Calculated properties

1. Pb4SSeTe2 (Cm), (010) surface, 11.0 Å film: DFT (PBEsol) electron affinity 4.06 eV
2. calcium gold antimonide (CaAuSb) (P63mc), (10-10) face, 16.1 Å film: hybrid DFT (HSE06) electron affinity 3.72 eV
3. rubidium sodium bromide (Rb2Na3Br5) (C2/m), (0 1 0) face, 4.5 Å film: HSE12s electron affinity 1.47 eV
4. BiSbSe3 (Pmn21), sheet, 2 layers: rVV10 electron affinity 4.71 eV
5. SrBeSbH (P3m1), (11-20) face, 12.6 Å film: hybrid DFT (HSE06) electron affinity 2.85 eV
6. HfZr2SiC4 (P3m1), (11-20) face, 8.6 Å film: DFT (PBEsol) electron affinity 2.68 eV
7. copper tin bismuth telluride (CuSnBiTe3) (P21/m), (0 1 0) face, 8.5 Å film: DFT (PBEsol) electron affinity 3.98 eV
8. Ca2MgAsSb (Cmc21), (100) surface, 8.8 Å film: r2SCAN+D3(BJ) electron affinity 2.81 eV
9. In2Ga2As3Sb (Cm), (0 1 0) face, 6.3 Å film: HSEsol electron affinity 4.55 eV
10. AgZn2BO4 (I-42m), (100) surface, 11.8 Å film: HLE17 electron affinity 6.29 eV
11. RhSeI (P21/m), sheet, 1 layer: rev-vdW-DF2 electron affinity 4.38 eV
12. YAgS2 (P-421m), (001) surface, 16.3 Å film: optB86b-vdW electron affinity 3.78 eV
13. Al2Si2O7 (P21/c), (0 1 0) face, 14.0 Å film: DFT (r2SCAN) electron affinity 3.15 eV
14. lithium uranium oxide (Li6UO6) (R-3m), (10-11) face, 10.3 Å film: r2SCAN+SOC electron affinity 2.56 eV
15. monoclinic Lu2O3, (1 0 0) face, 17.9 Å film: r2SCAN+D3(BJ)-ATM electron affinity 1.58 eV [expt.: Lu2O3 (Ia-3): electron affinity 2 eV]
16. Hf2SSe3 (P21/m), sheet, 1 layer: DFT-LDA electron affinity 5.25 eV